Sr on Si's site in 4H-SiC (space group P63mc) (on the 2a site with 4 C neighbours at a mean 1.88 Å, with the pure elements as reservoirs) was studied in HSE06 hybrid DFT (remark: not checked against measurements), where its defect formation enthalpy with the Fermi energy at midgap equals 7.49 eV, its thermodynamically stable charge state at EF = E_VBM + Eg/2 equals -1 e, its E_form at the VBM (q = +2) equals 6.77 eV, its E_form at the VBM (q = +1) equals 7.10 eV, its E_form at the VBM (q = 0) equals 7.88 eV and its E_form at the VBM (q = -1) equals 9.06 eV. A Mo-on-Al substitution (Mo_{Al}) in ordered In0.125Al0.875N (space group Cm, No. 8) (ordered alloy, 4-fold N-coordinated 4b site, mean host bond length 1.90 Å, pure-element chemical potentials) was studied in HSE06 hybrid DFT (remark: a hybrid suits this metal reservoir poorly; not checked against measurements), where its defect formation enthalpy with the Fermi energy at midgap equals 3.97 eV, its thermodynamically stable charge state at EF = E_VBM + Eg/2 equals 1 e, its E_form at the VBM (q = +3) equals -0.83 eV, its E_form at the VBM (q = +2) equals 0.10 eV, its E_form at the VBM (q = +1) equals 1.69 eV and its E_form at the VBM (q = 0) equals 5.07 eV. Within rev-vdW-DF2 with HSE06 band edges, interstitial Mg in YAG (Y3Al5O12) (space group Ia-3d) (with the pure elements as reservoirs) (remark: a lower state may be missing; not checked against measurements) is found to have a defect formation enthalpy with the Fermi energy at midgap of 0.90 eV and a thermodynamically stable charge state at EF = E_VBM + Eg/2 of 2 e. A Cr-on-Nb substitution (Cr_{Nb}) in ferroelectric lithium niobate (μi = μi(pure element) for every species) was studied in r2SCAN with HSE06 band edges (remark: not checked against measurements), where its defect formation enthalpy with the Fermi energy at midgap equals 4.55 eV and its thermodynamically stable charge state at EF = E_VBM + Eg/2 equals -1 e. Within r2SCAN+rVV10 with HSE06 band edges, a Hf-on-B substitution (Hf_{B}) in h-boron nitride (space group P6_3/mmc, No. 194) (μi = μi(pure element) for every species) (remark: not converged with the cell's size; not checked against measurements) is found to have a defect formation enthalpy with the Fermi energy at midgap of 3.36 eV and a thermodynamically stable charge state at EF = E_VBM + Eg/2 of 1 e. A H-on-O substitution (H_{O}) in B-tantalum pentoxide (site 8f (2 Ta, ⟨d⟩ = 1.92 Å), chemical potentials of the pure elements) was studied in HSE06 hybrid DFT (remark: not checked against measurements), where its defect formation enthalpy with the Fermi energy at midgap equals 3.06 eV, its thermodynamically stable charge state at EF = E_VBM + Eg/2 equals 1 e, its E_form at the VBM (q = +1) equals 0.68 eV and its E_form at the VBM (q = 0) equals 5.10 eV. Interstitial Ta in α-Si3N4 (space group P31c) (in the growth that favours it most, with chemical potentials relative to the elements of -0.8 eV for Ta) was studied in r2SCAN with HSE06 band edges (remark: a lower state may be missing; not checked against measurements), where its defect formation enthalpy with the Fermi energy at midgap equals 6.42 eV. An interstitial Li atom (Li_{i}) in magnesium oxide (MgO) (space group Fm-3m, No. 225) (μi = μi(pure element) for every species) was studied in rev-vdW-DF2 with HSE06 band edges (remark: a lower state may be missing; not checked against measurements), where its defect formation enthalpy with the Fermi energy at midgap equals 2.06 eV and its thermodynamically stable charge state at EF = E_VBM + Eg/2 equals 1 e. A Si-on-F substitution (Si_{F}) in rhombohedral aluminum fluoride (μi = μi(pure element) for every species) was studied in r2SCAN with HSE06 band edges (remark: not checked against measurements), where its defect formation enthalpy with the Fermi energy at midgap equals 9.58 eV and its thermodynamically stable charge state at EF = E_VBM + Eg/2 equals 1 e. Within r2SCAN with HSE06 band edges, interstitial Na in bixbyite In2O3 (space group Ia-3) (with the pure elements as reservoirs) (remark: a lower state may be missing; not checked against measurements) is found to have a defect formation enthalpy with the Fermi energy at midgap of -1.00 eV and a thermodynamically stable charge state at EF = E_VBM + Eg/2 of 1 e. Within r2SCAN with HSE06 band edges, an interstitial C atom (C_{i}) in ordered Hf0.5Zr0.5O2 (space group P2_1, No. 4) (ordered alloy, chemical potentials referenced to the elemental phases) (remark: a lower state may be missing; not checked against measurements) is found to have a defect formation enthalpy with the Fermi energy at midgap of 5.26 eV and a thermodynamically stable charge state at EF = E_VBM + Eg/2 of 2 e. Within HSE06 hybrid DFT, an Y-on-Cd substitution (Y_{Cd}) in zincblende cadmium sulfide (space group F-43m, No. 216) (μi = μi(pure element) for every species) (remark: a hybrid suits this metal reservoir poorly; not checked against measurements) is found to have a defect formation enthalpy with the Fermi energy at midgap of -3.49 eV, a thermodynamically stable charge state at EF = E_VBM + Eg/2 of 1 e and an E_form at the VBM (q = +1) of -4.54 eV. An interstitial Ta atom (Ta_{i}) in ordered Ge0.25Si0.75 (space group P-4m2, No. 115) (ordered alloy, chemical potentials referenced to the elemental phases) was studied in HSE06 hybrid DFT (remark: a lower state may be missing; a hybrid suits this metal reservoir poorly; not checked against measurements), where its defect formation enthalpy with the Fermi energy at midgap equals 3.16 eV, its thermodynamically stable charge state at EF = E_VBM + Eg/2 equals 1 e, its E_form at the VBM (q = +2) equals 2.43 eV, its E_form at the VBM (q = +1) equals 2.70 eV and its E_form at the VBM (q = 0) equals 3.20 eV. A Be-on-B substitution (Be_{B}) in Al7BN8 (space group Cm, No. 8) (ordered alloy, chemical potentials referenced to the elemental phases) was studied in HSE06 hybrid DFT (remark: not checked against measurements), where its defect formation enthalpy with the Fermi energy at midgap equals -1.01 eV, its thermodynamically stable charge state at EF = E_VBM + Eg/2 equals -1 e, its E_form at the VBM (q = 0) equals 0.75 eV and its E_form at the VBM (q = -1) equals 1.52 eV. Within r2SCAN with HSE06 band edges, a Sn-on-Te substitution (Sn_{Te}) in α-tellurium dioxide (μi = μi(pure element) for every species) (remark: not checked against measurements) is found to have a defect formation enthalpy with the Fermi energy at midgap of -0.56 eV and a thermodynamically stable charge state at EF = E_VBM + Eg/2 of 0.00 e. An Ag-on-Al substitution (Ag_{Al}) in corundum (alumina) (μi = μi(pure element) for every species) was studied in HSE06 hybrid DFT (remark: not checked against measurements), where its defect formation enthalpy with the Fermi energy at midgap equals 8.94 eV, its thermodynamically stable charge state at EF = E_VBM + Eg/2 equals -2 e, its E_form at the VBM (q = +2) equals 8.25 eV, its E_form at the VBM (q = +1) equals 9.05 eV, its E_form at the VBM (q = 0) equals 10.44 eV and its E_form at the VBM (q = -1) equals 13.33 eV.